Calculated properties

With r2SCAN meta-GGA, we obtain for VIr3 [P63/mmc] a theoretical density of 18.91 g/cm³, a mean NN distance of 2.666 Å, an a-axis lattice constant of 5.425 Å, a lattice constant c of 4.325 Å and a V-site bond length averaged over the 12 nearest neighbours of 2.689 Å.

Calculations on ZrNi2Sb [P63/mmc] with r2SCAN meta-GGA yield a theoretical density of 8.679 g/cm³, a mean NN distance of 2.597 Å, an a-axis lattice constant of 4.196 Å, a lattice constant c of 8.292 Å and a Sb-site bond length averaged over the 6 nearest neighbours of 2.550 Å.